DFT results

- clean Mo(110), ordered monolayer of the phosphonic acid C6H7O3P (R-PO(OH)2 → RPO3* + H2, R = phenyl), 3.58 molecules per nm², 1 per cell: r2SCAN+rVV10 on rev-vdW-DF2 geometries (remark: this kind of calculation missed its lab check; such changes were mostly too negative) change in work function on coating -2.10 eV